Calculations on monoclinic ZnMnSe$_2$ in C2/m (+1% biaxial strain in the (001) plane) with PET-OMat-S (machine-learned potential) yield a V/N of 20.1 Å³/atom.